First-principles data

perovskite strontium ferrate(IV), -1.5% biaxial strain in the (110) plane
functional: r²SCAN
softest optical mode frequency at q = 0 (negative if unstable): 167.1 cm⁻¹